Calculated properties

a free-standing (110) film of 10 cation layers cut from rock salt (Fm-3m) MgO, 2×2 cell, with 3 H2O taken up on each face per 50 Å² cell | one-shot HSE06 on r²SCAN+rVV10 orbitals and geometries (remark: not checked against measurements) | energy relative to the bulk rock salt (Fm-3m) phase and free H2O at 0 K: 42.7 meV per cation